Simulation summary

| Crystal | Symmetry | System | Method | Specific surface energy [J/m²] |
|---|---|---|---|---|
| Y₄Ni₃Bi₈ | P4̄2m | (111) surface plane, without spin polarization | r²SCAN+rVV10 | 0.90 |
| La4Cu3O4S4 | I-42m | (112) surface | DFT (r2SCAN) | 0.81 |
| Zr₂TaC₃ | I4/mmm | (001) surface plane | DFT (r2SCAN) | 1.60 |
| Ba₆RhAu₃ | P2₁/c | (111̄) surface plane | DFT (r2SCAN) | 0.45 |